Relaxed structures from a DFT study of these cases:
- MoCl5 adsorbed on a full inhibitor layer of CF3C2H4SH (bound by CF3C2H4SH → C3H4SF3* + ½ H2; 5.9 per nm²) on bare Mo(110)
- the reaction [C3H4F3S]* + MoCl5 → Cl* + [C3H4F3S]MoCl4 at a full inhibitor layer of CF3C2H4SH (bound by CF3C2H4SH → C3H4SF3* + ½ H2; 5.9 per nm²) on bare Mo(110)
- the reaction MoCl5 → MoCl4* + Cl* at a full inhibitor layer of CF3C2H4SH (bound by CF3C2H4SH → C3H4SF3* + ½ H2; 5.9 per nm²) on bare Mo(110)
- MoCl5 adsorbed on a full inhibitor layer of CF3C2H4SH (bound by CF3C2H4SH → C3H4SF3* + ½ H2; 5.9 per nm²), less one molecule per cell, on bare Mo(110)
- the reaction [C3H4F3S]* + MoCl5 → Cl* + [C3H4F3S]MoCl4* at a full inhibitor layer of CF3C2H4SH (bound by CF3C2H4SH → C3H4SF3* + ½ H2; 5.9 per nm²), less one molecule per cell, on bare Mo(110)
- the reaction MoCl5 → MoCl5* (between the inhibitors) at a full inhibitor layer of CF3C2H4SH (bound by CF3C2H4SH → C3H4SF3* + ½ H2; 5.9 per nm²), less one molecule per cell, on bare Mo(110)

They can include metastable forms and reference structures, such as a clean host or a free molecule. Learned potentials proposed many of the starting structures, and made any amorphous part.

A slab (C24Cl5F24H32Mo89S8, net moment 1.4 μB), relaxed in r2SCAN+rVV10 with the first 44 atoms held:
182
Lattice="12.9631 0 0 -6.1003 11.8623 0 0 0 30" pbc="T T F"
Mo 6.482 0 6
Mo 9.15 0.539 6
Mo 11.819 1.078 6
Mo 1.525 1.618 6
Mo 4.194 2.157 6
Mo 6.863 2.696 6
Mo 9.532 3.235 6
Mo -0.762 3.774 6
Mo 1.906 4.314 6
Mo 4.575 4.853 6
Mo 7.244 5.392 6
Mo -3.05 5.931 6
Mo -0.381 6.47 6
Mo 2.288 7.01 6
Mo 4.957 7.549 6
Mo 7.625 8.088 6
Mo -2.669 8.627 6
Mo 0 9.166 6
Mo 2.669 9.706 6
Mo 5.338 10.245 6
Mo -4.957 10.784 6
Mo -2.288 11.323 6
Mo 0 0 8.223
Mo 2.669 0.539 8.223
Mo 5.338 1.078 8.223
Mo 8.007 1.618 8.223
Mo 10.676 2.157 8.223
Mo 0.381 2.696 8.223
Mo 3.05 3.235 8.223
Mo 5.719 3.774 8.223
Mo 8.388 4.314 8.223
Mo -1.906 4.853 8.223
Mo 0.763 5.392 8.223
Mo 3.431 5.931 8.223
Mo 6.1 6.47 8.223
Mo 8.769 7.01 8.223
Mo -1.525 7.549 8.223
Mo 1.144 8.088 8.223
Mo 3.813 8.627 8.223
Mo 6.482 9.166 8.223
Mo -3.813 9.706 8.223
Mo -1.144 10.245 8.223
Mo 1.525 10.784 8.223
Mo 4.194 11.323 8.223
Mo 9.123 0.553 10.429
Mo 4.19 2.153 10.444
Mo 6.878 2.689 10.45
Mo 9.547 3.227 10.434
Mo -0.356 6.445 10.428
Mo 7.648 8.058 10.417
Mo -2.673 8.622 10.44
Mo -0.024 9.182 10.432
Mo 5.332 10.252 10.445
Mo -4.986 10.813 10.437
Mo 11.795 1.083 10.455
Mo 1.511 1.594 10.454
Mo -0.749 3.768 10.463
Mo 1.921 4.326 10.488
Mo 4.589 4.854 10.465
Mo 7.257 5.393 10.471
Mo 9.905 5.928 10.455
Mo 2.299 7.034 10.45
Mo 4.929 7.551 10.469
Mo 2.668 9.699 10.459
Mo -2.286 11.324 10.46
Mo 0.365 11.855 10.471
Mo 6.499 9.13 12.546
Mo -3.843 9.696 12.521
Mo 5.31 1.035 12.635
Mo 8.022 1.648 12.605
Mo 10.63 2.119 12.605
Mo 0.352 2.665 12.64
Mo 2.991 3.144 12.621
Mo 5.695 3.764 12.613
Mo -1.915 4.818 12.606
Mo 0.768 5.387 12.621
Mo 6.178 6.503 12.614
Mo -1.474 7.511 12.559
Mo 1.148 8.088 12.597
Mo 1.487 10.768 12.601
Mo 4.189 11.374 12.573
Mo 2.689 0.573 12.677
Mo 8.393 4.308 12.652
Mo -1.172 10.196 12.666
Mo -6.085 11.856 12.749
Mo 3.474 5.931 12.772
Mo 8.822 7.039 12.758
Mo 3.846 8.658 12.759
S -2.641 8.663 14.314
S 5.253 10.136 14.319
S 6.88 0.371 14.433
S -0.44 4.183 14.441
S 4.15 4.249 14.379
S 7.604 5.745 14.453
S 2.509 7.501 14.464
S -4.602 11.805 14.716
H 9.451 0.053 15.544
H 7.801 2.179 15.709
H -0.405 9.162 15.713
H 1.807 2.092 15.827
H 1.225 5.213 15.848
H -0.339 6.059 15.916
C 7.626 1.134 15.974
H 5.407 2.491 16.049
C 0.147 5.081 15.969
H 7.541 9.532 16.032
C 1.284 1.171 16.094
H 6.369 8.224 16.126
C -2.527 9.021 16.127
H 2.427 9.209 16.107
C 5.518 10.198 16.145
H 0.215 1.381 16.17
C 4.178 4.251 16.216
C 7.932 6.085 16.248
C 2.331 8.124 16.202
H -3.057 9.97 16.228
F 10.413 2.242 16.25
H 9.893 5.179 16.255
H 8.248 7.125 16.29
C 8.897 0.432 16.41
H 5.807 11.224 16.364
H 4.855 5.063 16.487
H 1.302 7.89 16.466
C 6.609 9.218 16.508
H 3.175 4.483 16.574
C -1.081 9.111 16.577
H 4.571 9.992 16.638
C 4.663 2.912 16.727
H -3.071 8.247 16.657
F -1.181 11.467 16.704
H 6.868 1.072 16.752
H 3.845 2.201 16.801
C 8.969 5.159 16.839
H 6.978 5.982 16.767
H 8.607 4.134 16.867
H 4.324 7.668 16.94
C 9.806 1.391 17.133
H 2.577 11.472 17.092
C -0.198 4.327 17.236
C 3.278 7.526 17.215
H -0.799 8.251 17.188
H 2.9 0.345 17.28
H 0.278 3.35 17.253
H -1.27 4.169 17.334
H 3.097 6.463 17.334
C 1.826 0.512 17.354
C -0.825 10.346 17.392
H -4.741 11.401 17.507
F 0.484 10.47 17.673
F 10.789 0.763 17.794
F 9.152 2.159 18.012
F 6.518 3.66 17.96
C 6.835 9.112 18.009
C 5.309 3.052 18.086
C 9.288 5.578 18.26
F -2.992 6.755 18.266
F 8.132 8.848 18.28
F 1.617 5.239 18.45
C 0.268 5.069 18.463
F -0.269 6.308 18.522
F -1.505 10.368 18.54
C 1.58 1.289 18.619
F 5.514 1.857 18.65
F 2.154 2.521 18.559
F 6.114 8.118 18.552
C 3.063 8.163 18.577
F 3.502 9.444 18.58
F 6.519 10.243 18.655
F 0.269 1.487 18.838
F 4.587 3.8 18.926
F 10.061 4.681 18.883
F 1.758 8.197 18.903
F 8.188 5.762 18.994
F 3.704 7.502 19.536
F -0.041 4.435 19.587
F 2.089 0.665 19.681
Cl 1.75 11.819 20.014
Cl 10.946 2.289 20.928
Cl 7.817 2.958 21.109
Mo 9.143 1.075 21.507
Cl 4.41 11.052 21.592
Cl 8.592 0.963 23.651

A slab (C24Cl5F24H32Mo89S8, net moment 1.4 μB), relaxed in r2SCAN+rVV10 with the first 44 atoms held:
182
Lattice="12.9631 0 0 -6.1003 11.8623 0 0 0 30" pbc="T T F"
Mo 6.482 0 6
Mo 9.15 0.539 6
Mo 11.819 1.078 6
Mo 1.525 1.618 6
Mo 4.194 2.157 6
Mo 6.863 2.696 6
Mo 9.532 3.235 6
Mo -0.762 3.774 6
Mo 1.906 4.314 6
Mo 4.575 4.853 6
Mo 7.244 5.392 6
Mo -3.05 5.931 6
Mo -0.381 6.47 6
Mo 2.288 7.01 6
Mo 4.957 7.549 6
Mo 7.625 8.088 6
Mo -2.669 8.627 6
Mo 0 9.166 6
Mo 2.669 9.706 6
Mo 5.338 10.245 6
Mo -4.957 10.784 6
Mo -2.288 11.323 6
Mo 0 0 8.223
Mo 2.669 0.539 8.223
Mo 5.338 1.078 8.223
Mo 8.007 1.618 8.223
Mo 10.676 2.157 8.223
Mo 0.381 2.696 8.223
Mo 3.05 3.235 8.223
Mo 5.719 3.774 8.223
Mo 8.388 4.314 8.223
Mo -1.906 4.853 8.223
Mo 0.763 5.392 8.223
Mo 3.431 5.931 8.223
Mo 6.1 6.47 8.223
Mo 8.769 7.01 8.223
Mo -1.525 7.549 8.223
Mo 1.144 8.088 8.223
Mo 3.813 8.627 8.223
Mo 6.482 9.166 8.223
Mo -3.813 9.706 8.223
Mo -1.144 10.245 8.223
Mo 1.525 10.784 8.223
Mo 4.194 11.323 8.223
Mo 9.125 0.555 10.433
Mo 1.512 1.592 10.447
Mo 4.188 2.154 10.434
Mo 6.878 2.687 10.449
Mo 9.546 3.226 10.44
Mo 9.908 5.927 10.445
Mo -0.366 6.45 10.443
Mo 7.641 8.065 10.413
Mo -2.67 8.626 10.448
Mo -0.016 9.176 10.434
Mo 5.334 10.252 10.449
Mo -4.981 10.803 10.448
Mo 11.798 1.08 10.457
Mo -0.747 3.772 10.464
Mo 1.916 4.329 10.487
Mo 4.588 4.852 10.455
Mo 7.25 5.389 10.462
Mo 2.302 7.032 10.463
Mo 4.928 7.547 10.477
Mo 2.672 9.701 10.465
Mo -2.289 11.32 10.459
Mo 0.369 11.857 10.462
Mo 5.31 1.041 12.635
Mo 8.015 1.642 12.606
Mo 10.631 2.121 12.607
Mo 0.364 2.663 12.632
Mo 3.001 3.161 12.613
Mo 5.695 3.764 12.595
Mo 8.384 4.298 12.649
Mo -1.911 4.832 12.611
Mo 0.759 5.389 12.624
Mo 6.152 6.493 12.619
Mo 8.791 7.006 12.65
Mo -1.512 7.517 12.595
Mo 1.148 8.091 12.595
Mo 6.515 9.133 12.557
Mo -3.836 9.66 12.567
Mo -1.148 10.214 12.635
Mo 1.489 10.78 12.611
Mo 4.191 11.377 12.577
Mo 2.702 0.579 12.655
Mo 0.016 0 12.75
Mo 3.483 5.925 12.794
Mo 3.845 8.663 12.77
S 5.263 10.152 14.324
S -0.44 4.149 14.432
S 4.19 4.185 14.412
S 7.638 5.783 14.449
S -2.417 8.915 14.384
S 6.829 0.373 14.463
S 2.516 7.482 14.456
S -4.576 11.844 14.694
H 7.925 2.261 15.479
H 1.775 2.171 15.737
H 3.225 11.843 15.688
H 1.284 5.103 15.802
H 0.042 9.519 15.81
C 7.624 1.296 15.896
C 0.205 5.012 15.948
H -0.246 6.007 15.908
H 7.616 9.7 15.922
H -2.207 10.722 15.88
H 8.692 7.315 15.971
C -2.095 9.651 16.048
C 1.41 1.203 16.086
F 10.428 2.221 16.076
C 8.197 6.356 16.125
H 6.532 8.337 16.15
C 5.568 10.256 16.144
H 4.104 2.6 16.157
C 4.161 3.689 16.188
H 9.985 5.146 16.21
C 2.465 7.951 16.248
H 2.514 9.042 16.246
H 0.35 1.289 16.334
H 6.301 3.788 16.319
H 5.794 11.302 16.34
C 8.806 0.54 16.475
C 6.736 9.357 16.473
H 6.837 1.439 16.634
H 1.48 7.646 16.597
C -0.721 9.304 16.565
H 3.258 4.082 16.655
H 7.291 6.511 16.711
H 4.542 7.559 16.732
H -2.88 9.299 16.715
H 4.651 9.991 16.669
C 9.098 5.361 16.814
H -0.659 8.251 16.848
C 5.43 4.152 16.87
H 5.489 5.241 16.908
H 8.582 4.422 17.009
H 3.284 0.697 17.073
C 9.81 1.499 17.06
H 3.429 6.239 17.123
C 3.541 7.321 17.099
C -0.127 4.285 17.236
C 2.208 0.638 17.253
H 0.311 3.29 17.26
H 2.397 11.716 17.267
H -1.2 4.178 17.383
H -4.136 11.449 17.409
F -0.488 11.452 17.53
F 10.781 0.88 17.743
C -0.399 10.119 17.792
F 9.246 2.398 17.882
F -2.652 7.029 17.958
C 7.076 9.336 17.951
C 9.538 5.926 18.146
F -4.567 9.088 18.133
F 0.857 9.893 18.206
F 5.356 2.308 18.347
C 5.536 3.647 18.292
F 1.782 5.163 18.303
C 0.431 5.047 18.412
F 2.374 2.611 18.54
F -0.054 6.307 18.458
C 3.446 7.818 18.534
F 6.813 10.505 18.548
C 1.941 1.327 18.567
F 6.413 8.376 18.607
F 3.77 9.13 18.598
F 6.752 3.913 18.79
F -1.229 9.865 18.806
F 0.628 1.371 18.856
F 10.261 5.048 18.851
F 8.499 6.295 18.902
F 2.21 7.703 19.032
F 4.624 4.211 19.089
F 4.27 7.138 19.332
F 2.568 0.713 19.571
F 0.174 4.464 19.574
Cl 7.669 0.589 20.013
Cl 11.035 2.528 20.777
Cl 4.405 11.242 20.903
Mo 9.28 1.292 21.451
Cl 8.07 3.255 21.748
Cl 9.119 0.715 23.587

A slab (C24F24H32Mo88S8), relaxed in r2SCAN+rVV10 with the first 44 atoms held:
176
Lattice="12.9631 0 0 -6.1003 11.8623 0 0 0 27.5" pbc="T T F"
Mo 6.482 0 6
Mo 9.15 0.539 6
Mo 11.819 1.078 6
Mo 1.525 1.618 6
Mo 4.194 2.157 6
Mo 6.863 2.696 6
Mo 9.532 3.235 6
Mo -0.762 3.774 6
Mo 1.906 4.314 6
Mo 4.575 4.853 6
Mo 7.244 5.392 6
Mo -3.05 5.931 6
Mo -0.381 6.47 6
Mo 2.288 7.01 6
Mo 4.957 7.549 6
Mo 7.625 8.088 6
Mo -2.669 8.627 6
Mo 0 9.166 6
Mo 2.669 9.706 6
Mo 5.338 10.245 6
Mo -4.957 10.784 6
Mo -2.288 11.323 6
Mo 0 0 8.223
Mo 2.669 0.539 8.223
Mo 5.338 1.078 8.223
Mo 8.007 1.618 8.223
Mo 10.676 2.157 8.223
Mo 0.381 2.696 8.223
Mo 3.05 3.235 8.223
Mo 5.719 3.774 8.223
Mo 8.388 4.314 8.223
Mo -1.906 4.853 8.223
Mo 0.763 5.392 8.223
Mo 3.431 5.931 8.223
Mo 6.1 6.47 8.223
Mo 8.769 7.01 8.223
Mo -1.525 7.549 8.223
Mo 1.144 8.088 8.223
Mo 3.813 8.627 8.223
Mo 6.482 9.166 8.223
Mo -3.813 9.706 8.223
Mo -1.144 10.245 8.223
Mo 1.525 10.784 8.223
Mo 4.194 11.323 8.223
Mo 9.124 0.554 10.432
Mo 4.188 2.155 10.433
Mo 6.877 2.688 10.45
Mo 9.546 3.226 10.438
Mo 9.909 5.925 10.448
Mo -0.367 6.452 10.445
Mo 7.642 8.065 10.413
Mo -2.67 8.625 10.449
Mo -0.017 9.175 10.434
Mo 5.335 10.252 10.448
Mo 11.799 1.08 10.455
Mo 1.511 1.593 10.451
Mo -0.747 3.772 10.464
Mo 1.915 4.328 10.485
Mo 4.586 4.853 10.458
Mo 7.249 5.388 10.461
Mo 2.303 7.032 10.464
Mo 4.93 7.549 10.474
Mo 2.671 9.7 10.465
Mo -4.98 10.801 10.45
Mo -2.29 11.32 10.458
Mo 0.369 11.857 10.46
Mo 5.308 1.044 12.631
Mo 8.013 1.639 12.607
Mo 10.633 2.122 12.596
Mo 0.361 2.666 12.635
Mo 3.004 3.166 12.615
Mo 5.693 3.764 12.6
Mo 8.389 4.294 12.649
Mo -1.911 4.83 12.617
Mo 0.76 5.391 12.62
Mo 6.153 6.49 12.614
Mo -1.511 7.518 12.597
Mo 1.149 8.09 12.601
Mo 6.514 9.133 12.556
Mo -3.833 9.657 12.569
Mo -1.149 10.215 12.635
Mo 1.489 10.778 12.608
Mo 4.187 11.377 12.577
Mo 2.701 0.582 12.653
Mo 8.79 7.002 12.652
Mo 0.014 0 12.753
Mo 3.479 5.928 12.777
Mo 3.845 8.661 12.768
S 5.271 10.161 14.323
S -0.432 4.159 14.443
S 4.187 4.187 14.422
S 7.631 5.767 14.446
S -2.408 8.925 14.391
S 6.813 0.365 14.457
S 2.518 7.494 14.469
S -4.578 11.848 14.694
H 7.968 2.238 15.464
H 9.356 0.046 15.704
H 1.773 2.173 15.746
H 1.319 5.129 15.791
C 7.61 1.293 15.883
C 0.24 5.042 15.944
H -0.209 6.038 15.905
H 0.024 9.602 15.868
H -2.263 10.734 15.891
H 8.716 7.257 15.991
H 7.637 9.736 15.952
C 1.381 1.211 16.082
C 8.195 6.309 16.132
H 6.57 8.348 16.087
C -2.121 9.667 16.062
C 5.575 10.253 16.149
H 4.11 2.579 16.16
C 4.147 3.669 16.197
H 9.956 5.06 16.2
C 2.466 8.028 16.248
H 2.555 9.116 16.217
H 0.315 1.316 16.297
H 6.284 3.798 16.369
H 5.791 11.299 16.361
C 8.738 0.488 16.494
F 10.342 2.229 16.542
C 6.75 9.355 16.466
H 6.812 1.48 16.6
H 1.467 7.766 16.592
C -0.746 9.365 16.607
H 3.232 4.045 16.658
H 7.292 6.479 16.718
H -2.905 9.293 16.718
H 4.66 9.972 16.667
C 9.077 5.287 16.811
H 4.523 7.586 16.781
C 5.398 4.158 16.897
H 5.441 5.248 16.915
H -0.656 8.315 16.896
H 8.546 4.353 17.001
H 3.218 0.678 17.119
H 3.369 6.295 17.146
C 3.509 7.375 17.126
H 2.259 11.555 17.138
H 0.346 3.313 17.237
C -0.099 4.305 17.223
C 2.137 0.628 17.268
C 9.639 1.365 17.324
H -1.172 4.182 17.344
H -4.22 11.439 17.403
F -0.581 11.524 17.569
C -0.481 10.195 17.837
C 7.054 9.263 17.946
F 10.541 0.654 18.019
F -2.645 6.925 17.969
C 9.534 5.832 18.143
F 8.953 2.117 18.204
F -4.596 9.011 18.158
C 5.48 3.685 18.328
F 0.765 9.998 18.31
F 5.363 2.341 18.414
C 0.42 5.038 18.432
F 1.772 5.159 18.383
F -0.07 6.294 18.504
F 6.375 8.269 18.541
C 1.844 1.299 18.583
F 2.298 2.574 18.601
C 3.395 7.863 18.56
F 6.767 10.4 18.601
F 3.75 9.17 18.656
F 0.522 1.356 18.841
F 10.251 4.933 18.837
F -1.342 9.931 18.826
F 6.667 4.014 18.87
F 8.507 6.205 18.918
F 2.146 7.775 19.031
F 4.52 4.223 19.09
F 4.184 7.16 19.378
F 2.43 0.654 19.599
F 0.116 4.417 19.57

A slab (C24F24H32Mo88S8), relaxed in r2SCAN+rVV10 with the first 44 atoms held:
176
Lattice="12.9631 0 0 -6.1003 11.8623 0 0 0 27.5" pbc="T T F"
Mo 6.482 0 6
Mo 9.15 0.539 6
Mo 11.819 1.078 6
Mo 1.525 1.618 6
Mo 4.194 2.157 6
Mo 6.863 2.696 6
Mo 9.532 3.235 6
Mo -0.762 3.774 6
Mo 1.906 4.314 6
Mo 4.575 4.853 6
Mo 7.244 5.392 6
Mo -3.05 5.931 6
Mo -0.381 6.47 6
Mo 2.288 7.01 6
Mo 4.957 7.549 6
Mo 7.625 8.088 6
Mo -2.669 8.627 6
Mo 0 9.166 6
Mo 2.669 9.706 6
Mo 5.338 10.245 6
Mo -4.957 10.784 6
Mo -2.288 11.323 6
Mo 0 0 8.223
Mo 2.669 0.539 8.223
Mo 5.338 1.078 8.223
Mo 8.007 1.618 8.223
Mo 10.676 2.157 8.223
Mo 0.381 2.696 8.223
Mo 3.05 3.235 8.223
Mo 5.719 3.774 8.223
Mo 8.388 4.314 8.223
Mo -1.906 4.853 8.223
Mo 0.763 5.392 8.223
Mo 3.431 5.931 8.223
Mo 6.1 6.47 8.223
Mo 8.769 7.01 8.223
Mo -1.525 7.549 8.223
Mo 1.144 8.088 8.223
Mo 3.813 8.627 8.223
Mo 6.482 9.166 8.223
Mo -3.813 9.706 8.223
Mo -1.144 10.245 8.223
Mo 1.525 10.784 8.223
Mo 4.194 11.323 8.223
Mo 9.123 0.557 10.427
Mo 4.175 2.184 10.41
Mo 9.544 3.216 10.44
Mo -0.367 6.452 10.435
Mo 2.293 7.036 10.442
Mo 4.941 7.568 10.444
Mo 7.652 8.062 10.427
Mo -0.022 9.182 10.436
Mo -4.98 10.805 10.444
Mo 0.365 11.852 10.447
Mo 11.796 1.075 10.461
Mo 1.508 1.594 10.455
Mo 6.877 2.693 10.452
Mo -0.754 3.763 10.463
Mo 1.904 4.32 10.472
Mo 4.584 4.871 10.476
Mo 7.256 5.392 10.473
Mo 9.902 5.925 10.452
Mo -2.663 8.629 10.459
Mo 2.677 9.7 10.461
Mo 5.335 10.25 10.452
Mo -2.284 11.321 10.467
Mo 5.316 1.086 12.561
Mo 8.009 1.632 12.624
Mo 10.617 2.111 12.607
Mo 0.349 2.667 12.636
Mo 2.987 3.161 12.62
Mo -1.911 4.81 12.601
Mo 0.78 5.394 12.63
Mo 3.494 5.897 12.638
Mo 6.185 6.506 12.6
Mo -1.468 7.523 12.565
Mo 1.171 8.05 12.592
Mo 6.489 9.125 12.56
Mo -3.826 9.685 12.55
Mo 1.533 10.777 12.56
Mo 4.184 11.358 12.596
Mo 2.678 0.582 12.654
Mo 5.702 3.732 12.652
Mo 8.398 4.297 12.656
Mo 8.841 7.048 12.764
Mo 3.817 8.615 12.775
Mo -1.155 10.221 12.763
Mo -6.084 11.859 12.752
S 5.23 10.12 14.345
S -0.465 4.206 14.438
S 4.108 4.323 14.407
S 7.601 5.738 14.415
S -2.558 8.742 14.374
S 0.155 11.749 14.38
S 2.415 7.61 14.602
S -4.572 11.774 14.7
H 2.014 2.017 15.839
H 2.463 9.701 15.84
H 6.191 1.664 15.941
H 0.671 5.779 15.892
C 5.865 0.626 16.043
C -0.188 5.122 16.043
C 2.019 8.725 16.046
H 0.933 8.835 16.036
H 4.775 0.611 16.097
C 1.416 1.14 16.096
H -1.082 5.74 16.132
H 0.369 1.435 16.176
C 3.8 4.84 16.151
H 2.716 4.902 16.247
H 4.203 5.853 16.195
H 7.121 8.918 16.216
C -2.659 9.224 16.172
H -2.183 10.205 16.207
C 5.387 10.182 16.196
C 7.779 5.843 16.255
H 5.607 8.039 16.358
H -3.724 9.362 16.359
H 5.936 11.099 16.411
H 8.182 3.727 16.463
H 9.626 4.735 16.487
H 8.245 6.804 16.472
H 4.383 10.262 16.612
H 6.766 5.852 16.66
C 6.126 8.95 16.67
C 8.582 4.685 16.807
H -0.963 8.141 16.999
H 5.487 3.815 17.054
H -2.5 7.272 17.112
H 1.508 11.743 17.076
H -0.746 3.383 17.214
C 4.416 3.956 17.212
C -0.016 4.196 17.23
C -2.037 8.26 17.158
C 0.426 11.794 17.209
C 1.899 0.417 17.345
H 3.946 2.973 17.256
H 0.978 3.751 17.258
H 3.604 7.971 17.314
C 2.52 8.074 17.318
H 0.05 10.781 17.344
H 2.983 0.299 17.354
H 2.101 7.075 17.433
H -4.634 11.279 17.391
C 6.29 8.905 18.172
C 8.54 4.685 18.318
F 6.864 1.907 18.448
C 6.271 0.692 18.488
C -0.231 4.935 18.528
F 6.971 7.812 18.548
C 1.521 1.085 18.638
C 4.242 4.615 18.563
F -1.508 5.355 18.625
F 4.873 5.815 18.602
F 0.534 6.049 18.613
C -2.244 8.773 18.57
C 2.154 8.838 18.563
F 6.954 9.984 18.633
F 2.671 10.091 18.55
F 4.949 0.918 18.68
F 0.187 1.29 18.721
F 0.813 8.98 18.676
F -1.748 10.026 18.714
F 2.11 2.298 18.768
F 9.283 3.693 18.829
F 7.284 4.521 18.772
F 2.941 4.871 18.821
F 8.981 5.849 18.83
F 5.112 8.877 18.815
F -3.554 8.849 18.867
F -1.663 8.001 19.485
F 6.73 0.054 19.562
F 4.714 3.871 19.559
F 0.031 4.182 19.594
F 1.884 0.353 19.693
F 2.583 8.232 19.669

A slab (C24F24H32Mo88S8), relaxed in r2SCAN+rVV10 with the first 44 atoms held:
176
Lattice="12.9631 0 0 -6.1003 11.8623 0 0 0 27.5" pbc="T T F"
Mo 6.482 0 6
Mo 9.15 0.539 6
Mo 11.819 1.078 6
Mo 1.525 1.618 6
Mo 4.194 2.157 6
Mo 6.863 2.696 6
Mo 9.532 3.235 6
Mo -0.762 3.774 6
Mo 1.906 4.314 6
Mo 4.575 4.853 6
Mo 7.244 5.392 6
Mo -3.05 5.931 6
Mo -0.381 6.47 6
Mo 2.288 7.01 6
Mo 4.957 7.549 6
Mo 7.625 8.088 6
Mo -2.669 8.627 6
Mo 0 9.166 6
Mo 2.669 9.706 6
Mo 5.338 10.245 6
Mo -4.957 10.784 6
Mo -2.288 11.323 6
Mo 0 0 8.223
Mo 2.669 0.539 8.223
Mo 5.338 1.078 8.223
Mo 8.007 1.618 8.223
Mo 10.676 2.157 8.223
Mo 0.381 2.696 8.223
Mo 3.05 3.235 8.223
Mo 5.719 3.774 8.223
Mo 8.388 4.314 8.223
Mo -1.906 4.853 8.223
Mo 0.763 5.392 8.223
Mo 3.431 5.931 8.223
Mo 6.1 6.47 8.223
Mo 8.769 7.01 8.223
Mo -1.525 7.549 8.223
Mo 1.144 8.088 8.223
Mo 3.813 8.627 8.223
Mo 6.482 9.166 8.223
Mo -3.813 9.706 8.223
Mo -1.144 10.245 8.223
Mo 1.525 10.784 8.223
Mo 4.194 11.323 8.223
Mo 9.122 0.551 10.431
Mo 4.19 2.155 10.446
Mo 6.878 2.689 10.449
Mo 9.548 3.227 10.433
Mo -0.358 6.446 10.431
Mo 2.298 7.036 10.448
Mo 7.649 8.059 10.417
Mo -2.672 8.622 10.442
Mo -0.023 9.18 10.434
Mo 5.333 10.251 10.445
Mo -4.984 10.81 10.44
Mo 11.796 1.08 10.455
Mo 1.512 1.594 10.457
Mo -0.75 3.768 10.462
Mo 1.919 4.324 10.485
Mo 4.585 4.859 10.467
Mo 7.257 5.394 10.468
Mo 9.907 5.928 10.458
Mo 4.932 7.556 10.463
Mo 2.667 9.7 10.462
Mo -2.287 11.324 10.461
Mo 0.364 11.855 10.47
Mo 6.496 9.13 12.548
Mo -3.84 9.688 12.528
Mo 5.307 1.04 12.635
Mo 8.019 1.645 12.604
Mo 10.63 2.118 12.596
Mo 0.347 2.667 12.64
Mo 2.989 3.149 12.626
Mo 5.696 3.762 12.612
Mo -1.916 4.819 12.612
Mo 0.771 5.388 12.614
Mo 6.179 6.505 12.607
Mo -1.478 7.513 12.565
Mo 1.152 8.086 12.601
Mo 1.485 10.77 12.603
Mo 4.188 11.369 12.577
Mo 2.684 0.579 12.678
Mo 8.399 4.305 12.651
Mo 3.482 5.93 12.739
Mo 8.82 7.036 12.75
Mo -1.172 10.201 12.667
Mo 3.839 8.644 12.757
Mo -6.088 11.858 12.752
S -2.589 8.715 14.333
S 5.257 10.133 14.326
S 6.863 0.373 14.442
S -0.432 4.183 14.445
S 4.157 4.267 14.379
S 7.592 5.736 14.442
S 2.492 7.507 14.493
S -4.619 11.844 14.728
H 9.509 0.175 15.591
H 7.884 2.198 15.64
H -0.379 9.5 15.738
H 1.731 2.15 15.833
H 1.322 5.06 15.848
H -0.11 6.116 15.824
C 7.634 1.18 15.95
C 0.235 5.085 15.939
H 2.616 9.348 16.008
H 7.589 9.552 16.038
C 1.208 1.225 16.087
H 0.135 1.429 16.124
H 6.433 8.229 16.066
C -2.479 9.128 16.143
H 5.31 2.484 16.171
C 4.222 4.345 16.215
H 9.745 4.87 16.249
C 7.949 6.065 16.235
C 2.37 8.298 16.173
H -3.065 10.046 16.219
C 5.555 10.191 16.154
H 8.416 7.047 16.267
C 8.845 0.414 16.429
H 4.986 5.093 16.439
H 1.316 8.22 16.428
H 5.842 11.217 16.376
C 6.655 9.21 16.492
H 3.258 4.701 16.575
C -1.042 9.324 16.594
H 6.863 1.201 16.718
H 6.988 6.112 16.749
H -2.972 8.336 16.699
H 4.617 9.977 16.661
F 10.327 2.219 16.807
H 3.684 2.35 16.827
C 4.564 2.987 16.789
C 8.836 5.005 16.843
F -1.253 11.66 16.838
H 8.326 4.045 16.9
H 2.445 11.352 16.924
H 4.28 7.669 16.996
H -0.679 8.454 17.144
C -0.252 4.449 17.223
C 3.217 7.634 17.233
H 2.791 0.438 17.341
H 0.089 3.421 17.313
H -1.339 4.431 17.27
C 1.71 0.572 17.366
C 9.639 1.22 17.424
H 2.932 6.591 17.352
C -0.91 10.519 17.495
H -4.832 11.446 17.484
F 0.357 10.689 17.918
C 6.867 9.042 17.984
F 10.544 0.47 18.071
C 5.122 3.111 18.185
F 6.366 3.653 18.156
C 9.228 5.405 18.245
F -2.932 6.501 18.225
F 8.143 8.703 18.262
F 8.859 1.798 18.352
C 0.231 5.193 18.44
F -0.187 6.48 18.43
F 1.588 5.239 18.494
F 6.089 8.069 18.496
C 1.389 1.32 18.63
F 1.96 2.55 18.64
C 3.017 8.28 18.588
F 3.495 9.55 18.608
F -1.696 10.447 18.577
F 6.599 10.164 18.674
F 0.064 1.51 18.786
F 5.228 1.915 18.785
F 9.91 4.436 18.875
F 1.715 8.358 18.914
F 4.376 3.903 18.968
F 8.167 5.713 19.004
F -0.192 4.638 19.574
F 3.635 7.599 19.555
F 1.834 0.667 19.709
